First-principles data

At the HSE06 level, a vacancy–vacancy defect pair (V_O–V_Ti) in tetragonal strontium titanium oxide (I4/mcm) (charge -1, spin 1/2, on the O site with 4 Sr and 2 Ti at a mean 2.49 Å, about C1 symmetry, nucleus: Sr with 11 O at 2.49 to 2.92 Å, 2.49 Å from the atom with the most spin) (remark: this charge is never the stable one; some of the distortion may be the host's own) shows a quadrupole coupling eQVzz/h of ⁸⁷Sr of -24.8 MHz, a field-gradient asymmetry η of 0.10, a net spin on the atom (in its Voronoi cell) of -0.004 electrons, a net s spin on the atom (in its PAW sphere) of -0.002 electrons and a net d spin on the atom (in its PAW sphere) of -0.003 electrons.